Measurements on unstrained Sn (I41/amd) find a band gap of 0 eV (a metal, no gap).
Task: estimate the r2SCAN result for beta-elemental tin (+3% uniaxial deformation along [110], cell otherwise fixed).
Answer: calculated E_gap 0.00 eV

Task: estimate the HSE06+D3(BJ) result for orthorhombic silicon(IV) sulfide (sheared by +1.8% between the [100] and [010] axes).
Answer: calculated E_gap 3.86 eV